First-principles data

HSE06 (partly with r2SCAN force constants) + T-matrix and Boltzmann transport gives a Mn_In center in bixbyite diindium trioxide (space group Ia3̄, cubic) (indium site with C2 site symmetry, charge +2, 2 unpaired electrons, no scattering by free carriers, 1e20 defects per cm³) (remark: the same calculation in r2SCAN missed its lab check on dopants that give free carriers; leaves out scattering by the defect's spin or reorientation) an average phonon-defect scattering rate at 0.5 THz due to the mass difference only of 0.0039 ns⁻¹, an average phonon-defect scattering rate at 1 THz due to the mass difference only of 0.060 ns⁻¹, an average phonon-defect scattering rate at 1.5 THz due to the mass difference only of 0.30 ns⁻¹, an average phonon-defect scattering rate at 2 THz due to the mass difference only of 0.94 ns⁻¹, an average phonon-defect scattering rate at 3 THz due to the mass difference only of 5.4 ns⁻¹ and an average phonon-defect scattering rate at 4 THz due to the mass difference only of 22 ns⁻¹. r2SCAN+rVV10 predicts that MeOH adsorbed on bare α-Al2O3(1-102) (molecular adsorption, coverage 0.82 nm⁻²) has a net Bader charge of the adsorbate of -0.06 e and an E_vac(after adsorption) − E_vac(before adsorption) of -0.38 eV. r2SCAN+rVV10 predicts that a shorted capacitor of polar (Pca21) Hf0.5Zr0.5O2 (001) between Mo(110) electrodes (8 cation planes thick, ordered alloy, bcc Mo strained to fit the film, abrupt single-domain model, polarization counted from cubic fluorite, with W in place of the metal of the electrode's first plane at its top interface, polarized toward the top interface) (remark: not checked against measurements) has a zero-field Pz of the mid-film structure (cubic fluorite reference) of 57.6 μC/cm², a displacement field D in the middle of the film of 58.7 μC/cm², an εzz at the film center (relative to bulk at the same in-plane lattice) of -0.2 % and a mean cation–anion relative polar displacement along the plane normal in the bulk of 0.29 Å. HSE06 on r2SCAN geometries gives a Zn atom (bonded to 3 O; to 4 O without the defect; 2.14 Å from the defect) at an O vacancy with two H 3.4 and 5.8 Å away (charge +2; as one H on metal and a hydroxyl; the missing O was bonded to 2 Ga and 1 Zn; the metals nearest to the vacant site are Ga at 1.7 Å, Ga at 2.0 Å, Zn at 2.2 Å, Ga at 3.3 Å and Zn at 3.4 Å) in a-GaZnO (Ga:Zn = 2:1) (remark: such values missed their lab check; a learned potential made the glass; includes a lasting rearrangement of the glass) a ⁶⁷Zn quadrupolar coupling constant C_Q of 52.0 MHz. LAK on r2SCAN geometries gives an In atom (bonded to 6 O; 3.90 Å from the defect) at an O vacancy holding one H (charge +1; as H on metal; the missing O was bonded to 4 In; nearest metals In at 2.1 Å, In at 2.3 Å, In at 2.5 Å, In at 2.6 Å and Ga at 3.3 Å) in amorphous indium gallium zinc oxide with an atomic ratio of In:Ga:Zn = 4:1:1 (remark: such values missed their lab check, which had only other elements; a learned potential made the glass) a C_Q(¹¹⁵In) of -163 MHz. binary-encounter-Bethe (BEB) theory on G0W0 levels//ωB97X-D3(BJ) predicts that gaseous Os(OH)3 (name: trihydroxoosmium) (remark: not checked against measurements) has an electron-impact total ionization cross section (TICS) at 50 eV of 12.1 Å², an electron-impact total ionization cross section (TICS) at 70 eV of 12.9 Å², an electron-impact total ionization cross section (TICS) at 100 eV of 12.8 Å², an electron-impact total ionization cross section (TICS) at 200 eV of 10.6 Å², an electron-impact total ionization cross section (TICS) at 500 eV of 6.51 Å² and an electron-impact total ionization cross section (TICS) at 1000 eV of 4.01 Å². DFT (r2SCAN) predicts that a nearest-neighbor V_C–V_Si pair in 4H-carborundum (lowest-energy structure taken separately for each charge) (remark: not checked against measurements) has a minimum principal component of the elastic dipole tensor, charge state -1, Fermi level at the valence band maximum (positive for expansion) of -7.8 eV, a second-largest principal value of the elastic dipole tensor Pij at q = -1 with the Fermi level at the valence band edge (positive sign for expansion) of 0.4 eV and a most positive principal value of the elastic dipole tensor for charge state -1, Fermi level pinned at the VBM (positive for an expansive defect) of 5.9 eV. DFT (r2SCAN) predicts that a Heᵢ center in platinum (space group Fm3̄m, cubic) (another low-energy configuration, He with 6 neighboring Pt, 1.97 Å from the closest Pt site of the perfect crystal) (remark: run without spin, though r2SCAN would give the crystal moments; rough, from a coarse k-mesh) has a relaxation volume of 9.4 Å^3. optB88-vdW//rev-vdW-DF2 gives CH₃ on Ir(211) in the presence of preadsorbed EtCp (1.6 ligands/nm²) (surface cell area 1.82 nm²) (remark: the same calculation in rev-vdW-DF2 missed its lab check on clean surfaces) an adsorption energy (negative values indicate binding) of -2.51 eV. HSE06 on HSE06+D3(BJ) geometries predicts that a Se atom (bonded to 3 W at 2.49 to 2.51 Å; 3.5 Å from the defect's centre; 1.4 Å into the monolayer WSe2 from the other interface) at a Se vacancy (charge -2; 1.6 Å into the monolayer WSe2 from the interface) in a stack of a-HfO₂ on monolayer WSe₂ (remark: one small model of the interface) has a ground-state IAO charge of Se of -0.19 e. r2SCAN+rVV10 gives Na/B co-substituted wurtzite ZnO with cation-site fractions of 16.7% Na and 16.7% B (fully relaxed, single Zn₃₂Na₈B₈O₄₈ SQS, single domain) (remark: not checked against measurements) a piezoelectric constant e33 of 1.33 C m⁻², a piezoelectric constant e31 of -0.25 C m⁻², a piezoelectric constant e15 of -0.35 C m⁻² and a piezoelectric modulus e31,f of a laterally clamped film of -0.90 C m⁻². optB88-vdW//rev-vdW-DF2 gives the reaction SiH₂Cl₂* → SiHCl₂* + H* on Co/Si-terminated CoSi(100) precovered with 1.9 (EtCp) per nm² (surface cell area 1.56 nm²) (remark: the same calculation in rev-vdW-DF2 missed its lab check on clean surfaces' barriers; it may split as it lands) an activation barrier relative to the adsorbed reactant of 0.26 eV.